Relaxed structures from a DFT study of these cases:
- bis(acetylacetonato)dicarbonylruthenium adsorbed on TiN(111), with a full layer of O in the places of the next N, and H on one O in three
- the reaction O-H* + Ru(acac)2(CO)2 → O-Ru(acac)(CO)2* + Hacac (Ru(acac)2(CO)2 = bis(acetylacetonato)dicarbonylruthenium) on TiN(111), with a full layer of O in the places of the next N, and H on one O in three
- the reaction Ru(acac)2(CO)2 → Ru(acac)2(CO)* + CO (Ru(acac)2(CO)2 = bis(acetylacetonato)dicarbonylruthenium) on TiN(111), with a full layer of O in the places of the next N, and H on one O in three

They can include metastable forms and reference structures, such as a clean host or a free molecule. Learned potentials proposed many of the starting structures, and made any amorphous part.

A slab (C11H21N63O47RuTi84), relaxed in r2SCAN+rVV10 with the first 84 atoms held:
227
Lattice="13.6884 0 0 -6.8442 11.8545 0 0 0 32.5" pbc="T T F"
O 4.563 0 6
O 1.629 0.565 6
O 12.385 1.129 6
O 9.452 1.694 6
O 6.518 2.258 6
O 3.585 2.823 6
O 0.652 3.387 6
O -2.281 3.952 6
O 8.474 4.516 6
O 5.541 5.081 6
O 2.607 5.645 6
O -0.326 6.21 6
O -3.259 6.774 6
O 7.496 7.339 6
O 4.563 7.903 6
O 1.63 8.467 6
O -1.304 9.032 6
O -4.237 9.597 6
O 6.518 10.161 6
O 3.585 10.726 6
O 0.652 11.29 6
Ti 9.126 0 6.95
Ti 6.192 0.565 6.95
Ti 3.259 1.129 6.95
Ti 0.326 1.694 6.95
Ti 11.081 2.258 6.95
Ti 8.148 2.823 6.95
Ti 5.215 3.387 6.95
Ti 2.281 3.952 6.95
Ti -0.652 4.516 6.95
Ti 10.103 5.081 6.95
Ti 7.17 5.645 6.95
Ti 4.237 6.21 6.95
Ti 1.304 6.774 6.95
Ti -1.63 7.339 6.95
Ti -4.563 7.903 6.95
Ti 6.192 8.467 6.95
Ti 3.259 9.032 6.95
Ti 0.326 9.597 6.95
Ti -2.607 10.161 6.95
Ti -5.541 10.726 6.95
Ti 5.215 11.29 6.95
N 0 0 8.17
N 10.755 0.565 8.17
N 7.822 1.129 8.17
N 4.889 1.694 8.17
N 1.956 2.258 8.17
N -0.978 2.823 8.17
N 9.777 3.387 8.17
N 6.844 3.952 8.17
N 3.911 4.516 8.17
N 0.978 5.081 8.17
N -1.956 5.645 8.17
N 8.8 6.21 8.17
N 5.866 6.774 8.17
N 2.933 7.339 8.17
N 0 7.903 8.17
N -2.933 8.467 8.17
N 7.822 9.032 8.17
N 4.889 9.597 8.17
N 1.956 10.161 8.17
N -0.978 10.726 8.17
N -3.911 11.29 8.17
Ti 4.563 0 9.389
Ti 1.629 0.565 9.389
Ti 12.385 1.129 9.389
Ti 9.452 1.694 9.389
Ti 6.518 2.258 9.389
Ti 3.585 2.823 9.389
Ti 0.652 3.387 9.389
Ti -2.281 3.952 9.389
Ti 8.474 4.516 9.389
Ti 5.541 5.081 9.389
Ti 2.607 5.645 9.389
Ti -0.326 6.21 9.389
Ti -3.259 6.774 9.389
Ti 7.496 7.339 9.389
Ti 4.563 7.903 9.389
Ti 1.63 8.467 9.389
Ti -1.304 9.032 9.389
Ti -4.237 9.597 9.389
Ti 6.518 10.161 9.389
Ti 3.585 10.726 9.389
Ti 0.652 11.29 9.389
N 9.122 0.003 10.613
N 6.197 0.567 10.611
N 3.258 1.126 10.612
N 0.322 1.696 10.615
N 11.085 2.259 10.614
N 8.148 2.819 10.613
N 5.211 3.391 10.613
N 2.283 3.953 10.612
N -0.655 4.513 10.613
N 10.099 5.085 10.614
N 7.174 5.646 10.611
N 4.237 6.207 10.612
N 1.301 6.776 10.614
N -1.627 7.339 10.613
N 9.124 7.9 10.612
N 6.191 8.472 10.613
N 3.263 9.034 10.613
N 0.326 9.591 10.613
N -2.609 10.164 10.611
N -5.537 10.728 10.612
N 5.213 11.286 10.612
Ti 10.754 0.563 11.836
Ti 4.889 1.694 11.831
Ti 1.957 2.261 11.834
Ti -0.978 2.826 11.85
Ti 9.78 3.389 11.836
Ti 6.844 3.951 11.833
Ti 3.908 4.519 11.847
Ti 0.976 5.079 11.836
Ti -1.955 5.641 11.835
Ti 5.87 6.778 11.833
Ti 2.928 7.337 11.832
Ti -0.002 7.902 11.849
Ti -2.936 8.47 11.835
Ti 7.823 9.035 11.829
Ti 1.958 10.159 11.838
Ti -0.973 10.725 11.829
Ti 6.843 11.85 11.836
Ti 7.822 1.13 11.85
Ti 8.796 6.218 11.858
Ti 4.891 9.596 11.854
Ti -3.913 11.291 11.851
N 4.552 0.001 13.063
N 1.643 0.563 13.064
N 12.384 1.137 13.068
N 9.44 1.69 13.068
N 6.528 2.25 13.064
N 3.586 2.832 13.068
N 0.637 3.385 13.068
N -2.277 3.948 13.075
N 8.475 4.53 13.066
N 5.528 5.077 13.063
N 2.616 5.638 13.068
N -0.327 6.223 13.071
N -3.269 6.77 13.065
N 7.504 7.333 13.065
N 4.562 7.915 13.063
N 1.623 8.463 13.07
N -1.294 9.024 13.062
N -4.237 9.609 13.061
N 6.511 10.161 13.068
N 3.598 10.716 13.072
N 0.655 11.302 13.066
Ti 6.118 0.541 14.244
Ti 0.385 1.644 14.244
Ti 8.163 2.904 14.249
Ti 5.273 3.335 14.241
Ti 2.202 3.929 14.247
Ti 4.26 6.291 14.246
Ti 1.366 6.723 14.248
Ti -4.551 7.97 14.238
Ti 6.247 8.428 14.233
Ti 0.339 9.673 14.243
Ti -2.555 10.119 14.232
Ti -5.593 10.711 14.241
Ti 3.274 1.205 14.27
Ti 11.005 2.236 14.251
Ti -0.641 4.598 14.256
Ti 10.148 5.036 14.263
Ti 7.097 5.619 14.254
Ti -1.717 7.322 14.253
Ti 3.191 9.015 14.265
Ti 5.222 11.362 14.267
Ti 2.34 11.802 14.251
O -0.002 0.004 15.237
O 10.754 0.567 15.267
O 4.894 1.695 15.268
O 1.954 2.26 15.264
O 9.777 3.387 15.272
O 6.841 3.951 15.263
O 0.976 5.083 15.27
O -1.961 5.651 15.276
O 8.772 6.216 15.348
O 5.867 6.769 15.254
O 2.937 7.335 15.268
O -2.934 8.477 15.259
O 1.95 10.158 15.271
O -0.978 10.726 15.262
O 7.822 1.131 15.383
O -0.975 2.816 15.386
O 3.911 4.515 15.38
O -0.006 7.903 15.383
O 7.829 9.067 15.39
O 4.895 9.584 15.369
O -3.897 11.293 15.358
H 7.83 1.146 16.345
H -0.952 2.76 16.347
H 3.915 4.48 16.341
H 8.661 6.457 16.308
H -0.026 7.89 16.345
H 5.101 9.334 16.301
H -3.855 11.084 16.322
H 10.493 5.238 17.433
H -1.261 10.517 17.426
H 3.995 6.953 17.514
O 5.983 8.534 17.549
Ru 7.871 9.316 17.566
O 8.696 7.359 17.661
O -3.898 10.048 17.671
C 7.171 10.986 17.762
O -0.093 0.16 18.085
H 3.352 8.446 18.144
C -3.846 7.111 18.191
C -2.91 9.425 18.188
C 10.153 5.658 18.386
C 4.011 7.606 18.388
C -1.686 10.259 18.402
C -2.885 8.064 18.52
C 5.401 8.116 18.61
H 9.254 5.119 18.685
H -1.962 11.194 18.894
H -1.981 7.697 18.986
H -0.936 9.738 18.995
H -2.743 5.507 19.118
H 3.616 7.091 19.261
O 8.052 9.214 19.572
C 5.946 8.124 19.895
C 7.184 8.644 20.304
H 5.329 7.697 20.673
C 7.58 8.541 21.749
H 8.443 7.875 21.832
H 7.896 9.521 22.11
H 6.775 8.161 22.374

A slab (C11H21N63O47RuTi84), relaxed in r2SCAN+rVV10 with the first 84 atoms held:
227
Lattice="13.6884 0 0 -6.8442 11.8545 0 0 0 32.5" pbc="T T F"
O 4.563 0 6
O 1.63 0.564 6
O 12.385 1.129 6
O 9.452 1.694 6
O 6.518 2.258 6
O 3.585 2.822 6
O 0.652 3.387 6
O -2.281 3.952 6
O 8.474 4.516 6
O 5.541 5.08 6
O 2.607 5.645 6
O -0.326 6.21 6
O -3.259 6.774 6
O 7.496 7.338 6
O 4.563 7.903 6
O 1.63 8.468 6
O -1.304 9.032 6
O -4.237 9.596 6
O 6.518 10.161 6
O 3.585 10.726 6
O 0.652 11.29 6
Ti 9.126 0 6.95
Ti 6.192 0.564 6.95
Ti 3.259 1.129 6.95
Ti 0.326 1.694 6.95
Ti 11.081 2.258 6.95
Ti 8.148 2.822 6.95
Ti 5.215 3.387 6.95
Ti 2.281 3.952 6.95
Ti -0.652 4.516 6.95
Ti 10.103 5.08 6.95
Ti 7.17 5.645 6.95
Ti 4.237 6.21 6.95
Ti 1.304 6.774 6.95
Ti -1.63 7.338 6.95
Ti -4.563 7.903 6.95
Ti 6.192 8.468 6.95
Ti 3.259 9.032 6.95
Ti 0.326 9.596 6.95
Ti -2.607 10.161 6.95
Ti -5.541 10.726 6.95
Ti 5.215 11.29 6.95
N 0 0 8.169
N 10.755 0.564 8.169
N 7.822 1.129 8.169
N 4.889 1.694 8.169
N 1.956 2.258 8.169
N -0.978 2.822 8.169
N 9.778 3.387 8.169
N 6.844 3.952 8.169
N 3.911 4.516 8.169
N 0.978 5.08 8.169
N -1.956 5.645 8.169
N 8.8 6.21 8.169
N 5.866 6.774 8.169
N 2.933 7.338 8.169
N 0 7.903 8.169
N -2.933 8.468 8.169
N 7.822 9.032 8.169
N 4.889 9.596 8.169
N 1.956 10.161 8.169
N -0.978 10.726 8.169
N -3.911 11.29 8.169
Ti 4.563 0 9.389
Ti 1.63 0.564 9.389
Ti 12.385 1.129 9.389
Ti 9.452 1.694 9.389
Ti 6.518 2.258 9.389
Ti 3.585 2.822 9.389
Ti 0.652 3.387 9.389
Ti -2.281 3.952 9.389
Ti 8.474 4.516 9.389
Ti 5.541 5.08 9.389
Ti 2.607 5.645 9.389
Ti -0.326 6.21 9.389
Ti -3.259 6.774 9.389
Ti 7.496 7.338 9.389
Ti 4.563 7.903 9.389
Ti 1.63 8.468 9.389
Ti -1.304 9.032 9.389
Ti -4.237 9.596 9.389
Ti 6.518 10.161 9.389
Ti 3.585 10.726 9.389
Ti 0.652 11.29 9.389
N 9.122 0.003 10.613
N 6.197 0.567 10.611
N 3.258 1.126 10.611
N 0.322 1.696 10.615
N 11.085 2.259 10.614
N 8.148 2.819 10.613
N 5.211 3.391 10.612
N 2.283 3.953 10.612
N -0.654 4.514 10.613
N 10.099 5.085 10.614
N 7.174 5.646 10.611
N 4.237 6.207 10.612
N 1.301 6.776 10.613
N -1.627 7.34 10.613
N 9.124 7.9 10.612
N 6.19 8.472 10.613
N 3.264 9.034 10.613
N 0.326 9.591 10.612
N -2.609 10.165 10.61
N -5.537 10.728 10.612
N 5.213 11.287 10.612
Ti 10.754 0.563 11.836
Ti 7.823 1.13 11.849
Ti 4.889 1.694 11.831
Ti 1.957 2.261 11.833
Ti -0.979 2.827 11.85
Ti 9.78 3.389 11.835
Ti 6.844 3.951 11.832
Ti 3.908 4.52 11.847
Ti 0.976 5.08 11.836
Ti -1.955 5.641 11.835
Ti 5.871 6.777 11.833
Ti 2.928 7.337 11.831
Ti -0.002 7.902 11.849
Ti -2.935 8.471 11.834
Ti 7.823 9.035 11.829
Ti 1.959 10.16 11.838
Ti -0.973 10.726 11.829
Ti 6.843 11.85 11.836
Ti 8.797 6.218 11.857
Ti 4.891 9.596 11.854
Ti -3.913 11.292 11.851
N 4.552 0.001 13.062
N 1.642 0.564 13.064
N 12.384 1.137 13.068
N 9.44 1.691 13.068
N 6.528 2.25 13.064
N 3.586 2.832 13.068
N 0.637 3.385 13.068
N -2.277 3.948 13.076
N 8.475 4.53 13.066
N 5.529 5.077 13.062
N 2.616 5.638 13.068
N -0.327 6.223 13.071
N -3.269 6.77 13.065
N 7.503 7.334 13.064
N 4.562 7.915 13.063
N 1.623 8.463 13.07
N -1.293 9.023 13.062
N -4.237 9.609 13.06
N 6.511 10.16 13.068
N 3.598 10.716 13.072
N 0.655 11.302 13.065
Ti 6.118 0.541 14.244
Ti 0.385 1.644 14.245
Ti 8.162 2.904 14.249
Ti 5.273 3.335 14.241
Ti 2.202 3.93 14.247
Ti 4.26 6.291 14.245
Ti 1.366 6.723 14.248
Ti -4.551 7.969 14.236
Ti 6.247 8.428 14.233
Ti 0.339 9.673 14.242
Ti -2.555 10.118 14.231
Ti -5.592 10.711 14.241
Ti 3.274 1.205 14.27
Ti 11.006 2.236 14.251
Ti -0.642 4.599 14.257
Ti 10.149 5.037 14.263
Ti 7.098 5.62 14.253
Ti -1.717 7.321 14.254
Ti 3.191 9.015 14.265
Ti 5.222 11.361 14.267
Ti 2.341 11.802 14.251
O -0.003 0.003 15.237
O 10.754 0.567 15.267
O 4.894 1.695 15.267
O 1.954 2.261 15.264
O 9.776 3.388 15.273
O 6.84 3.951 15.262
O 0.977 5.083 15.27
O -1.961 5.652 15.275
O 8.771 6.217 15.347
O 5.867 6.769 15.254
O 2.937 7.335 15.268
O -2.934 8.477 15.258
O 1.95 10.159 15.271
O -0.978 10.726 15.261
O 7.821 1.131 15.382
O -0.976 2.816 15.386
O 3.911 4.515 15.38
O -0.007 7.904 15.383
O 7.83 9.066 15.389
O 4.894 9.584 15.368
O -3.897 11.292 15.358
H 7.828 1.141 16.345
H -0.953 2.76 16.348
H 3.916 4.482 16.341
H 8.655 6.461 16.307
H -0.027 7.89 16.345
H 5.103 9.334 16.301
H -3.852 11.082 16.321
H -1.25 10.481 17.414
H 10.227 5.131 17.462
H 3.969 6.991 17.519
O 5.981 8.545 17.55
Ru 7.875 9.312 17.565
O 8.682 7.347 17.663
O -3.889 10.028 17.669
C 7.187 10.987 17.76
O -0.075 0.161 18.083
C -3.86 7.09 18.194
H 3.349 8.493 18.152
C -2.904 9.397 18.18
C 10.105 5.636 18.426
C 3.997 7.644 18.393
C -1.672 10.221 18.391
C -2.888 8.034 18.51
C 5.394 8.137 18.612
H 9.25 5.176 18.926
H -1.94 11.155 18.889
H -2.679 5.478 19.01
H -1.985 7.661 18.973
H -0.923 9.692 18.978
H 3.597 7.135 19.267
O 8.056 9.21 19.572
C 5.939 8.142 19.897
C 7.18 8.653 20.305
H 5.318 7.723 20.677
H 8.535 8.085 21.844
C 7.564 8.576 21.756
H 7.68 9.588 22.15
H 6.828 8.041 22.351

A slab (C12H21N63O48RuTi84), relaxed in r2SCAN+rVV10 with the first 84 atoms held:
229
Lattice="13.6884 0 0 -6.8442 11.8545 0 0 0 32.5" pbc="T T F"
O 4.563 0 6
O 1.63 0.564 6
O 12.385 1.129 6
O 9.452 1.694 6
O 6.518 2.258 6
O 3.585 2.822 6
O 0.652 3.387 6
O -2.281 3.952 6
O 8.474 4.516 6
O 5.541 5.08 6
O 2.607 5.645 6
O -0.326 6.21 6
O -3.259 6.774 6
O 7.496 7.338 6
O 4.563 7.903 6
O 1.63 8.468 6
O -1.304 9.032 6
O -4.237 9.596 6
O 6.518 10.161 6
O 3.585 10.726 6
O 0.652 11.29 6
Ti 9.126 0 6.95
Ti 6.192 0.564 6.95
Ti 3.259 1.129 6.95
Ti 0.326 1.694 6.95
Ti 11.081 2.258 6.95
Ti 8.148 2.822 6.95
Ti 5.215 3.387 6.95
Ti 2.281 3.952 6.95
Ti -0.652 4.516 6.95
Ti 10.103 5.08 6.95
Ti 7.17 5.645 6.95
Ti 4.237 6.21 6.95
Ti 1.304 6.774 6.95
Ti -1.63 7.338 6.95
Ti -4.563 7.903 6.95
Ti 6.192 8.468 6.95
Ti 3.259 9.032 6.95
Ti 0.326 9.596 6.95
Ti -2.607 10.161 6.95
Ti -5.541 10.726 6.95
Ti 5.215 11.29 6.95
N 0 0 8.17
N 10.755 0.564 8.17
N 7.822 1.129 8.17
N 4.889 1.694 8.17
N 1.956 2.258 8.17
N -0.978 2.822 8.17
N 9.778 3.387 8.17
N 6.844 3.952 8.17
N 3.911 4.516 8.17
N 0.978 5.08 8.17
N -1.956 5.645 8.17
N 8.8 6.21 8.17
N 5.866 6.774 8.17
N 2.933 7.338 8.17
N 0 7.903 8.17
N -2.933 8.468 8.17
N 7.822 9.032 8.17
N 4.889 9.596 8.17
N 1.956 10.161 8.17
N -0.978 10.726 8.17
N -3.911 11.29 8.17
Ti 4.563 0 9.389
Ti 1.63 0.564 9.389
Ti 12.385 1.129 9.389
Ti 9.452 1.694 9.389
Ti 6.518 2.258 9.389
Ti 3.585 2.822 9.389
Ti 0.652 3.387 9.389
Ti -2.281 3.952 9.389
Ti 8.474 4.516 9.389
Ti 5.541 5.08 9.389
Ti 2.607 5.645 9.389
Ti -0.326 6.21 9.389
Ti -3.259 6.774 9.389
Ti 7.496 7.338 9.389
Ti 4.563 7.903 9.389
Ti 1.63 8.468 9.389
Ti -1.304 9.032 9.389
Ti -4.237 9.596 9.389
Ti 6.518 10.161 9.389
Ti 3.585 10.726 9.389
Ti 0.652 11.29 9.389
N 9.124 0.006 10.614
N 6.197 0.567 10.613
N 3.26 1.125 10.612
N 0.322 1.697 10.612
N 11.084 2.26 10.613
N 8.147 2.82 10.616
N 5.212 3.391 10.613
N 2.286 3.954 10.611
N -0.653 4.512 10.611
N 10.099 5.083 10.613
N 7.173 5.646 10.614
N 4.236 6.206 10.613
N 1.301 6.779 10.611
N -1.626 7.34 10.611
N 9.124 7.899 10.613
N 6.188 8.47 10.613
N 3.263 9.035 10.612
N 0.326 9.594 10.611
N -2.61 10.164 10.611
N -5.538 10.727 10.612
N 5.213 11.287 10.614
Ti -0.001 0.002 11.835
Ti 10.755 0.568 11.84
Ti 4.891 1.695 11.833
Ti 1.956 2.258 11.826
Ti 9.779 3.388 11.838
Ti 6.841 3.953 11.842
Ti 0.979 5.084 11.827
Ti -1.956 5.645 11.834
Ti 5.863 6.773 11.838
Ti 2.934 7.341 11.832
Ti 0 7.906 11.848
Ti -2.934 8.468 11.832
Ti 7.82 9.031 11.832
Ti 1.957 10.165 11.833
Ti -0.976 10.726 11.833
Ti -3.91 11.29 11.849
Ti 7.822 1.13 11.852
Ti -0.979 2.824 11.852
Ti 3.911 4.517 11.852
Ti 8.798 6.209 11.851
Ti 4.888 9.599 11.851
N 1.638 0.557 13.062
N 12.387 1.145 13.071
N 9.447 1.694 13.076
N 6.524 2.253 13.074
N 3.588 2.834 13.065
N 0.642 3.384 13.059
N -2.272 3.942 13.07
N 8.475 4.529 13.071
N 5.526 5.073 13.073
N 2.614 5.639 13.062
N -0.324 6.224 13.061
N -3.271 6.771 13.065
N 7.503 7.33 13.069
N 4.563 7.912 13.069
N 1.618 8.466 13.064
N -1.294 9.026 13.065
N -4.235 9.608 13.064
N 6.506 10.157 13.067
N 3.595 10.72 13.069
N 0.655 11.305 13.069
N -2.292 11.85 13.064
Ti 6.112 0.542 14.25
Ti 3.269 1.206 14.241
Ti 0.384 1.644 14.248
Ti 2.207 3.927 14.243
Ti -0.636 4.592 14.242
Ti 10.165 5.031 14.245
Ti 4.251 6.276 14.249
Ti 1.359 6.717 14.243
Ti -1.705 7.316 14.243
Ti -4.548 7.984 14.247
Ti 6.252 8.414 14.249
Ti 3.181 9.009 14.244
Ti 0.342 9.679 14.247
Ti -2.545 10.108 14.25
Ti -5.616 10.698 14.247
Ti 11.017 2.235 14.269
Ti 8.163 2.903 14.251
Ti 5.266 3.339 14.269
Ti 7.089 5.619 14.253
Ti 5.233 11.372 14.25
Ti 2.345 11.804 14.253
O 0.006 0.001 15.268
O 10.757 0.565 15.277
O 4.882 1.689 15.271
O 1.956 2.259 15.268
O 9.776 3.391 15.275
O 6.843 3.952 15.276
O 0.979 5.084 15.259
O -1.952 5.65 15.265
O 5.862 6.777 15.274
O 2.924 7.344 15.263
O -2.933 8.465 15.266
O 7.82 9.031 15.267
O 1.956 10.162 15.27
O -0.977 10.726 15.267
O -3.91 11.281 15.349
O 7.819 1.129 15.384
O -0.934 2.839 15.391
O 3.881 4.503 15.396
O 8.8 6.211 15.383
O 0 7.903 15.378
O 4.888 9.597 15.383
H 7.806 1.121 16.347
H -0.707 2.937 16.332
H 8.8 6.221 16.345
H 0.001 7.895 16.341
H 4.897 9.618 16.345
H -3.922 11.358 16.311
H 3.704 4.434 16.351
H 3.628 6.854 17.15
H 10.819 3.263 17.374
H -2 4.786 17.478
H 4.873 5.762 17.747
O 2.684 0.581 17.839
C 11.326 3.944 18.066
C 4.044 6.401 18.056
O -0.07 3.402 18.226
O 2.741 4.451 18.225
C 2.284 1.558 18.292
C 2.985 5.598 18.744
H 4.42 7.194 18.699
C -1.228 3.249 18.755
H 10.583 4.274 18.792
Ru 1.692 2.994 19.3
C 12.167 2.466 19.875
C 2.345 6.172 19.85
H 2.644 7.181 20.096
H 11.126 2.405 20.158
C 3.197 2.764 20.35
O 0.649 1.697 20.501
C -0.619 1.709 20.62
O 0.908 4.42 20.566
C 1.323 5.62 20.627
O 4.123 2.615 21.01
H -0.438 6.507 21.41
H 6.083 11.643 21.524
C 0.627 6.47 21.65
H 11.472 0.788 21.748
C 12.558 0.8 21.7
H 1.022 7.482 21.689
H 0.716 6.001 22.631
H 12.961 1.125 22.661
